Calculated properties

beta-gallium sesquioxide, Ca–Hf defect pair (Ca_Ga–Hf_Ga), charge +1, spin 1/2, on the Ga site with 6 O at a mean 2.00 Å and the Ga site with 6 O at a mean 2.00 Å, about C1 symmetry, nucleus: O with 3 Ga at 1.86 to 1.95 Å, 2.75 Å from the atom with the most spin / hybrid DFT (HSE06) / net p spin on the atom (in its PAW sphere): 0.039 electrons
HfZrO4 (hafnium zirconate) (space group Pc), Au substitutional on Hf (Au_Hf), polar orthorhombic phase, Hf and Zr in alternate (001) planes, charge -2, spin 1/2, about C1 symmetry, nucleus: O with 1 Zr at 2.07 Å, 1 Hf at 2.08 Å and 1 Au at 2.09 Å, 2.09 Å from the atom with the most spin / hybrid DFT (HSE06) / net p spin on the atom (in its PAW sphere): 0.086 electrons
C (carbon) (space group Fd-3m), N–S defect pair (N_C–S_C), charge +2, spin 1/2, about C3v symmetry, nucleus: N with 3 C at 1.49 Å and 1 S at 1.98 Å, part of the defect and with the most spin / hybrid DFT (HSE06) / net p spin on the atom (in its PAW sphere): 0.353 electrons
monoclinic hafnium(IV) oxide, N–Sn defect pair (N_O–Sn_Hf), charge +2, spin 1/2, on the O site with 3 Hf at a mean 2.08 Å, about C1 symmetry, nucleus: N with 1 O at 1.39 Å and 2 Hf at 2.14 to 2.24 Å, part of the defect and with the most spin / hybrid DFT (HSE06) / net p spin on the atom (in its PAW sphere): 0.524 electrons
2H-aluminium nitride, Hf–Zn defect pair (Hf_Al–Zn_Al), charge +1, spin 1/2, about Cs symmetry, nucleus: N with 3 Al at 1.85 to 1.88 Å and 1 Zn at 1.96 Å, 3.31 Å from the atom with the most spin, mean of 2 alike / hybrid DFT (HSE06) / net p spin on the atom (in its PAW sphere): 0.042 electrons
monoclinic zirconium(IV) oxide, Ni substitutional on Zr (Ni_Zr), charge -2, spin 1, about C1 symmetry, nucleus: O with 3 Zr at 2.11 to 2.22 Å and 1 Ni at 2.31 Å, 2.31 Å from the atom with the most spin / hybrid DFT (HSE06) / net p spin on the atom (in its PAW sphere): 0.017 electrons
beta-trisilicon tetranitride (space group P6_3/m), Ag substitutional on Si (Ag_Si), charge -2, spin 1/2, about Cs symmetry, nucleus: N with 3 Si at 1.72 to 1.75 Å, 4.58 Å from the atom with the most spin / hybrid DFT (HSE06) / net p spin on the atom (in its PAW sphere): 0.019 electrons
sinoite (disilicon dinitride oxide), Bi substitutional on Si (Bi_Si), charge 0, spin 1/2, about C1 symmetry, nucleus: N with 2 Si at 1.68 Å and 1 Bi at 2.11 Å, 3.95 Å from the atom with the most spin / hybrid DFT (HSE06) / net p spin on the atom (in its PAW sphere): 0.165 electrons
θ-aluminum(III) oxide, oxygen divacancy (V_O–V_O), charge +1, spin 1/2, on the O site with 3 Al at a mean 1.83 Å and the O site with 3 Al at a mean 1.79 Å, about C1 symmetry, nucleus: O with 4 Al at 1.84 to 1.99 Å, 4.19 Å from the atom with the most spin / hybrid DFT (HSE06) (remark: this charge is never the stable one) / net p spin on the atom (in its PAW sphere): 0.016 electrons
tetragonal strontium titanium trioxide (space group I4/mcm), vanadium substitutional on Ti, charge -1, spin 1, about C1 symmetry, nucleus: O with 1 Ti at 1.92 Å, 1 V at 1.97 Å and 3 Sr at 2.66 to 2.84 Å, 1.97 Å from the atom with the most spin / hybrid DFT (HSE06) (remark: some of the distortion may be the host's own) / net p spin on the atom (in its PAW sphere): -0.010 electrons
HfSiO4 (space group I41/amd), Fe on Hf's site, charge 0, spin 3, about C1 symmetry, nucleus: O with 1 Si at 1.62 Å, 1 Hf at 2.10 Å and 1 Fe at 2.12 Å, 2.12 Å from the atom with the most spin, mean of 2 alike / hybrid DFT (HSE06) (remark: the ground state is unsure) / net p spin on the atom (in its PAW sphere): 0.083 electrons
α-quartz silicon(IV) oxide, Ag substitutional on Si (Ag_Si), charge +1, spin 1, about C1 symmetry, nucleus: O with 2 Si at 1.60 to 1.62 Å, 5.35 Å from the atom with the most spin / hybrid DFT (HSE06) (remark: a lower, rearranged state exists; may be spin-contaminated) / net p spin on the atom (in its PAW sphere): 0.052 electrons
InGaZnO4 (indium gallium zinc oxide) (space group P2/m), vanadium substitutional on Ga, Ga and Zn ordered in rows, charge 0, spin 1, about Cs symmetry, nucleus: O with 1 V at 1.89 Å, 2 Zn at 1.98 Å and 1 Ga at 2.15 Å, 1.89 Å from the atom with the most spin / hybrid DFT (HSE06) / net p spin on the atom (in its PAW sphere): -0.007 electrons
rutile germanium(IV) oxide (space group P4_2/mnm), Tc substitutional on Ge (Tc_Ge), charge 0, spin 3/2, about D2h symmetry, nucleus: O with 2 Ge at 1.86 Å and 1 Tc at 1.98 Å, 1.98 Å from the atom with the most spin, mean of 2 alike / hybrid DFT (HSE06) / net p spin on the atom (in its PAW sphere): 0.029 electrons
BN (boron nitride) (space group F-43m), C–vacancy defect pair (C_B–V_B), charge 0, spin 1, about Cs symmetry, nucleus: N with 3 B at 1.51 to 1.52 Å, with the most spin / hybrid DFT (HSE06) / net p spin on the atom (in its PAW sphere): 0.391 electrons
rutile tin(IV) oxide, Ta–Zn defect pair (Ta_Sn–Zn_Sn), charge +1, spin 1, about C1 symmetry, nucleus: O with 2 Sn at 2.19 to 2.21 Å and 1 Zn at 2.22 Å, 2.88 Å from the atom with the most spin / hybrid DFT (HSE06) / net p spin on the atom (in its PAW sphere): 0.735 electrons